First-principles data

Formula, System, Functional, Remark, Result
amorphous SiO2 surface with an OH density of 4.1 nm⁻², "reaction O-H* + Ru(tmm)(CO)3 → O-Ru(CO)3(tmm·H)* (Ru(tmm)(CO)3 = tricarbonyl(trimethylenemethane)ruthenium) at a full inhibitor layer of (tert-butyl)(dimethylamino)dimethylsilane (bound by SiMe2(tBu)(NMe2) + H* → SiC6H15* + C2H7N; 2.1 per nm²), surface cell area 1.45 nm², p = 10 Pa", transition-state theory on r2SCAN+rVV10, "not checked against measurements; from a constrained structure, not a true saddle; one patch of a glass that a learned potential made; the product can fall back, so it assumes a further step that takes 1 s; the slab has a lower form; with estimated vibrations", "log₁₀ of the net reaction rate per surface site (s⁻¹) at 150 °C, side reactions ignored -18.0; log₁₀ of the net reaction rate per surface site (s⁻¹) at 250 °C, side reactions ignored -17.3; log₁₀ of the net reaction rate per surface site (s⁻¹) at 350 °C, side reactions ignored -16.8"
bare Ru(0001), "reaction SiMe3(NMe2) → C5H14NSi* + H* (by C-H scission; SiMe3(NMe2) = (dimethylamino)trimethylsilane), 1.01 nm² cell, gas at 10 Pa", transition-state theory on r2SCAN+rVV10, this method missed its lab check on sticking probabilities; assumes that the H is carried off, "log₁₀ of the net reaction rate per surface site (s⁻¹) at 150 °C, side reactions ignored 4.4; log₁₀ of the net reaction rate per surface site (s⁻¹) at 250 °C, side reactions ignored 4.3; log₁₀ of the net reaction rate per surface site (s⁻¹) at 350 °C, side reactions ignored 4.3; log₁₀ of the net reaction rate per surface site (s⁻¹) at 450 °C, side reactions ignored 4.3"